{"formula": "Ca2NCl (calcium nitride chloride)", "sg": "#194", "case": "neutral vacant Cl site, 32-atom simulation cell, with respect to the elemental phases", "xc": "r2SCAN+D4", "defect formation enthalpy ΔHf [eV]": 5.11}
{"formula": "La2Zn5Al3", "sg": "#115", "case": "neutral vacant Al site (4-fold site), 40-atom simulation cell, with respect to the elemental phases", "xc": "MACE-MPA-0 (machine-learned potential)", "defect formation enthalpy ΔHf [eV]": 1.09}
{"formula": "La2CoNiN", "sg": "P4/mmm", "case": "neutral Co-on-La antisite, 30-atom cell, from the pure elements", "xc": "r2SCAN", "remark": "doubtful: the cell's symmetry or starting geometry may have kept it from a lower structure", "defect formation enthalpy ΔHf [eV]": 3.78}
{"formula": "YNb2Fe2", "sg": "#139", "case": "neutral Nb-on-Fe antisite, 25-atom simulation cell, with respect to the elemental phases", "xc": "r2SCAN", "defect formation enthalpy ΔHf [eV]": 1.31}
{"formula": "TiNbWAl", "sg": "#216", "case": "neutral W-on-Nb antisite, 32-atom simulation cell, with respect to the elemental phases", "xc": "HSE06", "remark": "doubtful: it includes the strain energy of another functional's geometry", "defect formation enthalpy ΔHf [eV]": 0.66}
{"formula": "BaPtP2", "sg": "#10", "case": "neutral Pt-on-P antisite, 32-atom simulation cell, with respect to the elemental phases", "xc": "r2SCAN", "defect formation enthalpy ΔHf [eV]": 1.06}
{"formula": "Y6P5As", "sg": "#12", "case": "neutral Ar in an interstitial position, 36-atom simulation cell, with respect to the elemental phases", "xc": "SCAN+rVV10", "remark": "doubtful: it includes the strain energy of another functional's geometry", "defect formation enthalpy ΔHf [eV]": 6.44}
{"formula": "PdAu3Cu2In3", "sg": "#189", "case": "neutral vacant Cu site, 27-atom simulation cell, with respect to the elemental phases", "xc": "PET-OMat-S (machine-learned potential)", "defect formation enthalpy ΔHf [eV]": -0.11}
{"formula": "ordered Sn0.375Si0.625", "sg": "#156", "case": "neutral vacant Sn site (next to 1 Si and 3 Sn), supercell of 32 atoms, under tin-rich conditions", "xc": "PET-OMAD-S (machine-learned potential)", "defect formation enthalpy ΔHf [eV]": 0.06}
{"formula": "MgY2Pd3Al4", "sg": "P-4m2", "case": "neutral Al vacancy (site 1 of 3), 30-atom cell, from the pure elements", "xc": "HSE06", "remark": "doubtful: it includes the strain energy of another functional's geometry", "defect formation enthalpy ΔHf [eV]": 1.80}
{"formula": "Nb2BGe", "sg": "#194", "case": "neutral Ge-on-B antisite, 32-atom simulation cell, with respect to the elemental phases", "xc": "r2SCAN", "remark": "doubtful", "defect formation enthalpy ΔHf [eV]": 2.49}
{"formula": "BaPd2Al", "sg": "R-3m", "case": "neutral Ba vacancy, 52-atom cell, from the pure elements", "xc": "HSE06", "remark": "doubtful: it includes the strain energy of another functional's geometry", "defect formation enthalpy ΔHf [eV]": 2.76}